Computed values

Compound	Space group	Functional	Result
monoclinic Nb3MoSe8	Pm, No. 6	r2SCAN+rVV10	volume 21.9 Å^3/atom
monoclinic Ir2In9	P2_1/c, No. 14	DFT-r2SCAN	volume 21.9 Å^3/atom
tetragonal Ca2InSi2	P4/mbm, No. 127	DFT-r2SCAN	density of states at the Fermi energy 0.32 per eV per atom
tetragonal CoPdAl2	P4/mmm, No. 123	DFT-r2SCAN	μ_Co 0.97 μ_B; μ_Pd 0.04 μ_B
orthorhombic Ba2BiS3	Immm, No. 71	r2SCAN+rVV10	ε2 at 3 eV excluding the intraband (Drude) term 2.7; ε2 at 5 eV excluding the intraband (Drude) term 6.5
monoclinic RhSbS3	P2_1/m, No. 11	r2SCAN+rVV10	theoretical min. direct gap 0.61 eV; bandgap calculated with spin–orbit coupling (SOC) 0.08 eV
trigonal CaEuAu2Bi2	P3m1, No. 156	r2SCAN+rVV10	abs(m_spin) on Eu (SOC) 6.83 μ_B; net spin moment μS from a spin-orbit calculation 6.97 μB per formula unit
orthorhombic KCeAuSe3	Cmcm, No. 63	DFT-HSE06	theoretical min. direct gap 1.56 eV; bandgap calculated with spin–orbit coupling (SOC) 1.23 eV; theoretical min. direct gap (incl. SOC) 1.40 eV
ScMn6GaGe5	P-6m2	DFT-r2SCAN	elastic constant C11 255 GPa; elastic constant C12 67.7 GPa; elastic constant C13 62.7 GPa; elastic constant C33 280 GPa; elastic constant C44 84.7 GPa
CaZnSn	P63/mmc	DFT-r2SCAN	Bader volume averaged over Ca sites 15.3 Å^3; Bader volume averaged over Zn sites 21.9 Å^3; Bader volume averaged over Sn sites 38.1 Å^3
trigonal Rb3Na2PuF9	P-3m1, No. 164	r2SCAN+U	shortest Pu–F bond length 2.16 Å; shortest Na–F bond length 2.20 Å; shortest Rb–F bond length 2.69 Å
triclinic Cu2InAlSeS3	P1, No. 1	r2SCAN+SOC	r2SCAN band gap with spin-orbit coupling 1.02 eV
tetragonal MgMnP	P4/nmm, No. 129	DFT-r2SCAN	L* 70; color coordinate a* 1; yellowness (b*) 4; C*ab 5
tetragonal MnFe2CuN	P4/mmm, No. 123	DFT-r2SCAN	L* 75; color coordinate a* -1; yellowness (b*) 7; C*ab 8
rhombohedral Bi2ZnCoO6	R3, No. 146	r2SCAN+U	electric field gradient (EFG) Vzz at zinc nuclei 2.15 ×10²¹ V/m²; EFG asymmetry parameter η at the Zn site 0.00; Zn NQCC (absolute value) 6.35 MHz; highest zero-field quadrupole resonance frequency of the Zn nuclei 1.90 MHz; electric field gradient (EFG) Vzz at cobalt nuclei -1.26 ×10²¹ V/m²; EFG asymmetry parameter η at the Co site 0.00
monoclinic Ba2MgIn2As4	C2/m, No. 12	r2SCAN+rVV10	ΔEf -0.88 eV per atom